DFT results

## wurtzite InAs [P63mc], Au substituting for In, 1 in 18
LDA results
remark: doubtful: it includes the strain energy of another functional's geometry
substitution energy: 1.53 eV

## Zr$_4$Mg$_3$ [P6$_3$/m], Al$_{Mg}$ center, 1 in 12
r2SCAN results
substitution energy: -0.64 eV

## zinc telluride [P6$_4$22], Cr$_{Zn}$ center, 1 in 12
MACE-MPA-0+D3(BJ) (machine-learned potential) results
substitution energy: 1.02 eV

## scheelite-type yttrium vanadate, Bi$_{Y}$ center, 1 in 4
optB88-vdW results
remark: doubtful: it includes the strain energy of another functional's geometry
substitution energy: 7.02 eV

## Heusler SnPd$_2$Dy, In$_{Sn}$ center, 1 in 8
PBEsol results
remark: doubtful: the cells may be in different spin or electronic states, so their differences needn't come from the stated change
substitution energy: -0.09 eV

## D022 NbPd3 [I4/mmm], Zr substituting for Pd (site 1 of 2), 1 in 27
PBEsol results
substitution energy: 0.51 eV

## RuAl2 [Fddd], Nb substituting for Ru, 1 in 8
PBEsol results
remark: doubtful
substitution energy: 2.83 eV

## Al$_7$PAs$_6$ [Cm], Si$_{P}$ center, 1 in 5
PBEsol results
substitution energy: 2.43 eV

## Al$_3$GaN$_2$Sb$_2$ [Cmm2], S$_{Sb}$ center, 1 in 8
r2SCAN+SOC results
remark: doubtful: it includes the strain energy of another functional's geometry
substitution energy: -1.44 eV

## A15 Cr$_3$Ge, Zn$_{Cr}$ center, 1 in 24
HSE06 results
substitution energy: 0.69 eV

## MnLa$_2$MgO$_6$ [R$\bar{3}$], Cu$_{Mg}$ center, 1 in 4
SOGGA results
remark: doubtful: it includes the strain energy of another functional's geometry
substitution energy: 4.79 eV

## GaRhSr$_2$ [R3m], Li$_{Ga}$ center, 1 in 7
PET-OMat-S (machine-learned potential) results
substitution energy: 1.19 eV

## CsCl-type RuV, Mo$_{Ru}$ center, 1 in 16
HSE06 results
substitution energy: -1.24 eV

## AgKCsSb [P2$_1$/m], Si$_{Sb}$ center, 1 in 8
SevenNet-l3i5 (machine-learned potential) results
remark: doubtful: it relaxed to a cell whose proportions differ from the given one's by over 8%
substitution energy: 1.99 eV

## Zr$_2$Si$_2$TeSe [P4mm], In$_{Si}$ center, 1 in 8
PET-OMAD-S (machine-learned potential) results
remark: doubtful: it relaxed to a cell whose proportions differ from the given one's by over 8%
substitution energy: 1.32 eV

## PtFe$_3$N [R$\bar{3}$m], C$_{N}$ center, 1 in 7
r2SCAN results
substitution energy: 0.93 eV